Computed values

crystal & space group & system & method & remark & ΔE$_{f}$ [eV] \\
\hline
BaMnWO$_{6}$ & No. 149 & neutral interstitial He atom, pure-element reservoirs, 27-atom supercell & DFT-PBEsol & - & 0.4 \\
Ni$_{4}$AuZn$_{3}$ & No. 51 & neutral Ni-on-Zn antisite defect (site 3 of 3), pure-element reservoirs, 32-atom supercell & DFT-PBEsol & - & 0.7 \\
Mo4SSeTe6 & Cm, #8 & neutral missing Te atom (V_{Te}) (site 5 of 6), 24 atoms per supercell, pure elements as reference & PET-OMat-S (machine-learned potential) & doubtful: it includes the strain energy of another functional's geometry & 2.5 \\
GaAl$_{5}$P$_{4}$As$_{2}$ & No. 156 & neutral Al-on-As antisite defect (next to 4 Al), pure-element reservoirs, 36-atom supercell & WC & doubtful: it includes the strain energy of another functional's geometry & 3.6 \\
La$_{3}$CoAl$_{3}$Sn$_{2}$ & No. 157 & neutral Sn-on-Al antisite defect, pure-element reservoirs, 27-atom supercell & DFT-HSE06 & doubtful: it includes the strain energy of another functional's geometry & -1.6 \\
Mo2SSeTe2 & Pm & neutral S-on-Mo antisite (next to 1 S, 1 Se and 4 Te), 36-atom cell, from the pure elements & DFT-HSE06 & doubtful: it includes the strain energy of another functional's geometry & 5.1 \\
Pd$_{3}$Cu$_{5}$ & No. 65 & neutral Pd vacancy defect (next to 8 Cu and 4 Pd), Cu-rich limit, 32-atom supercell & DFT-r2SCAN & - & 1.1 \\
HfZr$_{2}$TiN$_{4}$ & No. 12 & neutral Hf vacancy defect, pure-element reservoirs, 32-atom supercell & r²SCAN+D3(BJ)-ATM & - & 2.7 \\
GaAl6P4As3 & R3m & neutral As vacancy (site 2 of 3), 42-atom cell, from the pure elements & DFT-PBEsol & - & 3.8 \\
La$_{3}$Y$_{2}$LuO$_{9}$ & No. 156 & neutral O vacancy defect (next to 4 La), pure-element reservoirs, 45-atom supercell & r²SCAN+D3(BJ)-ATM & - & 6.9 \\
Y4Sc3InN8 & R3m & neutral N vacancy (site 1 of 8), 48-atom cell, from the pure elements & DFT-PBEsol & doubtful & 1.9 \\
In$_{3}$Ga$_{2}$PAs$_{4}$ & No. 8 & neutral Ga-on-In antisite defect (next to 2 As and 2 P), pure-element reservoirs, 30-atom supercell & DFT-PBEsol & - & -0.2 \\
Mo$_{6}$MnTe$_{6}$ & No. 12 & neutral interstitial O atom, pure-element reservoirs, 26-atom supercell & r²SCAN+rVV10 & not the ground state & -0.4 \\
HfNb$_{5}$C$_{3}$N$_{3}$ & No. 156 & neutral C-on-N antisite defect (site 2 of 3), pure-element reservoirs, 48-atom supercell & DFT-PBEsol & - & 1.4 \\
Sr3PdSn3Bi2 & P31m & neutral Sn-on-Bi antisite, 27-atom cell, from the pure elements & DFT-r2SCAN & - & 0.3 \\
MgSc2VO6 & P1 & neutral V interstitial, 30-atom cell, from the pure elements & optPBE-vdW & doubtful: it includes the strain energy of another functional's geometry & 0.9 \\
SrCa$_{2}$LaRu & No. 123 & neutral La-on-Ru antisite defect, pure-element reservoirs, 30-atom supercell & DFT-PBEsol & - & 1.8 \\
WMo$_{2}$VTe$_{8}$ & No. 1 & neutral Te-on-Mo antisite defect (site 1 of 2), pure-element reservoirs, 24-atom supercell & r²SCAN+rVV10 & - & 3.4 \\
Sc4GeC2Bi & P-6m2 & neutral Ge vacancy, 32-atom cell, from the pure elements & DFT-r2SCAN & - & 1.4 \\
Fe$_{4}$RhPt & No. 216 & neutral Fe-on-Rh antisite defect, pure-element reservoirs, 24-atom supercell & DFT-PBEsol & - & 0.4 \\
TiPdNiGa & No. 216 & neutral Ga vacancy defect, pure-element reservoirs, 32-atom supercell & DFT-PBEsol & - & 2.6 \\
LaPd$_{2}$Al$_{4}$Si & No. 129 & neutral Pd vacancy defect (8-fold site), pure-element reservoirs, 32-atom supercell & WC & doubtful: it includes the strain energy of another functional's geometry & 3.1 \\
H$_{2}$HgNCl & No. 51 & neutral N interstitial, pure-element reservoirs, 40-atom supercell & rVV10 & - & 2.5 \\
NbWSi$_{3}$C$_{5}$ & No. 156 & neutral interstitial Cu atom, pure-element reservoirs, 40-atom supercell & BEEF-vdW & doubtful: it includes the strain energy of another functional's geometry & 0.6 \\
PdCuIn$_{4}$ & No. 97 & neutral Pd vacancy defect, pure-element reservoirs, 24-atom supercell & DFT-PBEsol & - & 1.6 \\
CaNiRuGe$_{2}$ & No. 119 & neutral interstitial N atom, pure-element reservoirs, 25-atom supercell & DFT-r2SCAN & - & 0.5 \\
Zr$_{2}$N$_{2}$Te & No. 164 & neutral Te-on-Zr antisite defect, pure-element reservoirs, 30-atom supercell & DFT-PBEsol & - & 6.2 \\
BaIr$_{2}$B$_{2}$ & No. 139 & neutral interstitial C atom, pure-element reservoirs, 25-atom supercell & DFT-PBEsol & - & 0.5 \\
NiNb$_{2}$S$_{6}$ & No. 12 & neutral S vacancy defect (next to 2 Nb and 1 Ni), pure-element reservoirs, 27-atom supercell & r²SCAN+rVV10 & - & 2.5 \\
UFe8Al4 & C2/m & neutral Al-on-Fe antisite (site 2 of 2), 26-atom cell, from the pure elements & MS0 & doubtful: it includes the strain energy of another functional's geometry & -1.6 \\
SnSi$_{5}$C$_{2}$Ge$_{4}$ & No. 1 & neutral Si vacancy defect (site 3 of 5), pure-element reservoirs, 24-atom supercell & DFT (LDA) & doubtful: it includes the strain energy of another functional's geometry & 1.9 \\
Ti$_{3}$Rh$_{2}$NiGaAl$_{2}$ & No. 38 & neutral Ti vacancy defect (site 2 of 2), pure-element reservoirs, 27-atom supercell & DFT-PBEsol & - & 3.1 \\